Simulation summary

formula & space group & system & theory & remark & result \\
\hline
ordered Hf0.125Zr0.125Ti0.75N & Amm2 & - & rSCAN & - & density of states within about 0.4 eV of the Fermi level 0.386 states/eV per atom \\
Cu3Sn & P63/mmc & neutral Cu antisite on the Sn site (Cu_{Sn}), 24-atom supercell & PBEsol & - & density of states within about 0.4 eV of the Fermi level 0.293 states/eV per atom \\
Ti5CN4 & C2/m & neutral missing Ti atom (v_{Ti}) (next to 6 N), 30-atom supercell & LDA & - & density of states within about 0.4 eV of the Fermi level 0.310 states/eV per atom \\
NiAl2 & P-3m1 & neutral missing Ni atom (v_{Ni}), 27-atom supercell & WC & - & density of states within about 0.4 eV of the Fermi level 0.459 states/eV per atom \\
PtHg4 & Im-3m & neutral missing Pt atom (v_{Pt}), 25-atom supercell & PBE & - & density of states within about 0.4 eV of the Fermi level 0.339 states/eV per atom \\
ZrPtSe4 & P-3m1 & Al substituting for Pt (Al_{Pt}), 1 of 4 replaced & LDA & doubtful: the average over energy may be far from the value at the Fermi level itself, and can even change the other way & density of states within about 0.4 eV of the Fermi level 0.296 states/eV per atom \\
ordered LaRu3Si0.5Ge1.5 & P-6m2 & - & PBEsol & - & density of states within about 0.4 eV of the Fermi level 0.892 states/eV per atom; energy of mixing from LaRu3Ge2 and LaRu3Si2 in the P6/mmm structure 1.575 meV/atom \\
Ti7PtSi8 & Pm & As substituting for Si (As_{Si}) (site 1 of 8), 1 of 16 replaced & PBE & - & density of states within about 0.4 eV of the Fermi level 0.581 states/eV per atom \\
CrMoN2 & Pmm2 & - & LAK & doubtful & density of states within about 0.4 eV of the Fermi level 0.673 states/eV per atom \\
Hf5Zr2N7 & R-3m & C substituting for N (C_{N}) (site 4 of 4), C doping level: 14.3% & r²SCAN & - & density of states within about 0.4 eV of the Fermi level 0.280 states/eV per atom \\
HfMoN2 & P-6m2 & - & WC & - & density of states within about 0.4 eV of the Fermi level 0.297 states/eV per atom \\
IrPt & Pmmn & Au substituting for Pt (Au_{Pt}), 1 of 16 replaced & PBE & - & density of states within about 0.4 eV of the Fermi level 1.161 states/eV per atom \\
HfZr2CN2 & P3m1 & - & PBE & - & density of states within about 0.4 eV of the Fermi level 0.277 states/eV per atom \\
Ta3Nb4VN8 & Cm & - & PBEsol & - & density of states within about 0.4 eV of the Fermi level 0.124 states/eV per atom \\
IrCuAl4 & I422 & neutral Cu antisite on the Ir site (Cu_{Ir}), 24-atom supercell & r²SCAN & - & density of states within about 0.4 eV of the Fermi level 0.359 states/eV per atom \\
LiMg6MnO8 & P4/mmm & neutral missing O atom (v_{O}) (next to 2 Li and 4 Mg), 32-atom supercell & revPBE & - & density of states within about 0.4 eV of the Fermi level 0.131 states/eV per atom; spin polarisation near the Fermi level 39.00 %; net spin moment of the cell 9.095 μB; largest spin moment on one atom 4.060 μB \\